DFT results

## Al5P2As3 (space group C2)
GGA-PBEsol results
longitudinal speed of sound in a polycrystal: 6.462 km/s
transverse speed of sound in a polycrystal: 3.617 km/s
elastic Debye temperature: 428.8 K

## LaAgOSe (space group P4/nmm, #129)
r²SCAN+D3(BJ)-ATM results
static dielectric constant: 20.6

## Mg2SiO4 (space group P-3m1, #164), +1.2% uniaxial strain along [11-20]
r²SCANh results
computed band gap: 6.48 eV
experiment: unstrained Mg2SiO4 (forsterite, Pnma): band gap 8.7 eV (300 K, normal-incidence specular reflectance)

## ScAlN2 (scandium aluminum nitride) (space group P3m1, #156), -0.75% uniaxial strain along [11-20]
evGW@r²SCAN results
computed band gap: 4.84 eV

## BaZnAsH (space group P3m1, #156)
TASK results
mean electron effective mass: 0.20 electron masses

## rhombohedral KNbO3 (space group R3m, #160), +4.5% shear strain between [11-20] and [1-100]
r²SCAN results
energy relative to the unstrained cell: 6.048 meV/atom
shear stress: 3.295 GPa

## Cs5H3F2 (space group C2/m, #12), -1.2% biaxial strain in the (001) plane
r²SCAN results
volume: 29.3 Å³ per atom

## V-Cu-Al compound VCuAl (space group I4mm, #107)
PET-OMAD-S (machine-learned potential) results
shear modulus (Hill average): 72.18 GPa
Young's modulus (Hill average): 186.6 GPa
elastic constant C11: 240.9 GPa
elastic constant C12: 77.85 GPa
elastic constant C13: 132.3 GPa
elastic constant C33: 183.9 GPa

## SbRh3 (space group Pm-3m, #221), -2.4% biaxial strain in the (001) plane
GGA-PBEsol results
lowest optical phonon at the zone centre (negative if imaginary): 117.0 cm⁻¹

## MoRuIrSi3 (space group Pmm2)
r²SCAN results
density of states within about 0.4 eV of the Fermi level: 0.442 states/eV per atom
highest zone-centre vibration of the computed cell: 370.9 cm⁻¹

## W-V-Ir compound WVIr2 (space group P4/mmm, #123)
optB88-vdW results
formation energy: -0.39 eV per atom

## SnGe3O8 (space group Immm, #71)
r²SCAN0 results
volume: 9.7 Å³ per atom

## MgGeO3 (space group C2/m, #12)
SCAN+rVV10 results
remark: doubtful
hole mass (harmonic mean over directions): 2.931 m_e

## CsMgBiBr6 (cesium magnesium bismuth bromide) (space group P312, #149)
r²SCAN results
remark: doubtful
hole mass (harmonic mean over directions): 7.283 m_e

## CH5NO2 (space group Pc, #7), at 1 GPa
rVV10 results
volume: 8.3 Å³ per atom

## Cs2BaH4 (cesium barium hydride) (space group I4/mmm, #139)
GGA-PBEsol results
hole mass (harmonic mean over directions): 0.999 m_e
shear modulus (Hill average): 6.76 GPa
Young's modulus (Hill average): 17.35 GPa
elastic constant C11: 32.87 GPa
elastic constant C12: 2.68 GPa